First-principles data

Crystal, Functional, Remark, Result
Σ3 (11-1)/(-1-15)[1-10] asymmetric tilt grain boundary in fcc Cu, GGA-PBEsol, the same calculation in r2SCAN missed its lab check; a lower structure may exist, grain boundary energy 0.740 J/m²
(105)/[010] STGB in C11b WSi2, r²SCAN, not checked against measurements, grain boundary energy 1.802 J/m²; excess volume per area 0.25 Å
Σ9 (110) twist grain boundary in bcc Mo, r²SCAN, this method missed its lab check, grain boundary energy 1.217 J/m²; excess volume per area 0.14 Å
Σ33 (714)[11-2] symmetric tilt grain boundary in CsCl-type NiAl, r²SCAN, not checked against measurements, grain boundary energy 1.336 J/m²; excess volume per area 0.35 Å
[010]-axis (301) symmetric tilt GB in rutile-structured TiO2, GGA-PBEsol, not checked against measurements; may depend on the cell's size, grain boundary energy 0.143 J/m²
(41-51) twin in hexagonal close-packed ruthenium, RPBE, the same calculation in r2SCAN missed its lab check, grain boundary energy 2.042 J/m²
the Σ17 (410)[001] symmetric tilt grain boundary in fcc Ag, RPBE, the same calculation in r2SCAN missed its lab check, grain boundary energy 0.439 J/m²
Σ3 (112)[1-10] symmetric tilt grain boundary in bcc W, r²SCAN, this method missed its lab check, grain boundary energy 0.831 J/m²; excess volume per area 0.09 Å